DFT results

SevenNet-0 (machine-learned potential) predicts that Ca3Mg2NbO6 (No. 5) has a polycrystalline shear wave velocity of 3.718 km s⁻¹ and a Debye temperature ΘD from the average sound velocity of 538.7 K.